formula, space group, case, method, remark, work function [eV]
Co2MgNb, -, "(110) slab, ca. 9 Å thick, outermost cobalt exchanged for rhodium", HSE06, -, 4.3
CoIr2Zn(100) surface, "I-4m2, tetragonal", 3.7 Å thin film, LDA, -, 4.1
AuO(110) surface, "P21/c, monoclinic", 14.0 Å thin film, r²SCAN, doubtful, 6.4
In3Se(11-20) surface, "R-3m, rhombohedral", 7.8 Å thin film, rev-vdW-DF2, -, 4.1
AlMoRu2, -, "(110) slab, around 8 Å in thickness", HSE06, -, 4.8
Ti2Nb5Mo, I4/mmm, "(100) surface, 9.1 Å film", rev-vdW-DF2, -, 4.8
MgNb2Ir3, P4/mmm, "(110) surface, 8.3 Å film", mBEEF, -, 4.5
Ca3Mg4Sc(110) surface, "P4/mmm, tetragonal", 5.3 Å thin film, r²SCAN, -, 3.1
AgLaYZn(110) surface, "P4mm, tetragonal", 7.7 Å thin film, r²SCAN, -, 3.2
TaNbN2, Imm2, "(100) surface, 8.7 Å film", r2SCAN+rVV10, -, 4.9
Co2Ni2Cu, P-3m1, "(10-10) surface, 8.5 Å film", PBEsol, -, 4.5
Au3Ca2Pd2(001) surface, "C2/m, monoclinic", 12.8 Å thin film, PBEsol, -, 4.5
CuHfZr2(110) surface, "P4/mmm, tetragonal", 6.7 Å thin film, optB88-vdW, -, 4.0
Hf2MoZn2(100) surface, "Cmmm, orthorhombic", 7.3 Å thin film, BEEF-vdW, -, 4.0
SrMgAg5, I-4m2, "(100) surface, 7.2 Å film", HSE06, doubtful, 3.9
RuV7(100) surface, "I4/mmm, tetragonal", 8.4 Å thin film, PBEsol, -, 4.8
Zn4Al3, P63/m, "(0001) surface, 4.6 Å film", HLE17, -, 4.7
half-Heusler BiNiZr(110) surface, -, 8.8 Å thin film, HSE06, -, 4.1
AlCoCu5(100) surface, "I4mm, tetragonal", 3.9 Å thin film, HSE06, -, 4.2
Ti3Co2Cu, -, "(110) film, about 8 Å thick, with Ir for the outermost Co", r²SCAN, doubtful, 4.2
Ge7Ta10(10-11) surface, "P-31m, trigonal", 8.4 Å thin film, r²SCAN, -, 4.0
C3GeSi3Sn(010) surface, "Amm2, orthorhombic", 13.8 Å thin film, optPBE-vdW, -, 5.0
Cu3Ni(110) surface, "P4/mmm, tetragonal", 3.5 Å thin film, r2SCAN+SOC, -, 4.8
Pd2Ti(001) surface, "I4/mmm, tetragonal", 8.6 Å thin film, PBEsol, -, 4.8